Q: What does DD-RSH-CAM give for a substitutional Ti impurity at the La site (Ti_La) in hexagonal La2O3 (remark: a charge may not be stable; a further charge may be stable; this method missed its lab check)?
A: The q_min (lowest stable charge state) is -5 e.

Task: estimate the r2SCAN+rVV10 result for one Sr atom on substrate-free graphene with a hexagonal six-atom vacancy whose 6 undercoordinated edge atoms are exchanged for O (where it lands).
Answer: Bader charge on the Sr atom 1.38 e and minimum Sr–O distance 2.79 angstrom

Task: estimate the PBE0-D3(BJ)/SMD//B3LYP-D4 with no outer waters result for the aqueous conversion of [Ge(C2H5O2)(OH)3] (tetrahedral, singlet, ligand bound by 1 alcohol O, protonated at alcohol O) to [Ge(C2H4O2)(OH)2] (tetrahedral, singlet, ligand bound by 2 alcohol O) (balanced by liquid water; ligand, in any protonation state: ethylene glycol) (remark: not checked against measurements).
Answer: standard free energy change ΔG° at 25 °C 6.1 kJ/mol

Q: What does r2SCAN with a full core hole give for an O atom (of a hydroxyl; neighbours Zn at 2.13 Å (which has 5 O), In at 2.20 Å (6 O), In at 2.28 Å (5 O); H at 1.003 Å; 1.0 Å from the defect) at interstitial H (charge +1; as a hydroxyl; nearest metals Zn at 2.4 Å, In at 2.6 Å, Ga at 2.6 Å, In at 2.7 Å and In at 2.8 Å) in amorphous In-Ga-Zn oxide (In:Ga:Zn = 10:1:1) (1 eV broadening, energy scale calibrated to ZnO's measured peak) (remark: not checked against measurements; a learned potential made the glass)?
A: The O K-edge XAS peak cross-section (1st of 2 peaks) is 0.91 Mb and the O K-edge XAS peak cross-section (peak 2 of 2) is 1.51 Mb.